Calculated properties

crystal & method & average DOS within approximately ±0.2 eV of the Fermi level [states/eV per atom] & mean carrier speed at the Fermi energy [10⁵ m/s] \\
\hline
CaC2-type C$_{2}$Lu & revPBE+D3(BJ) & 0.227 & 10.27 \\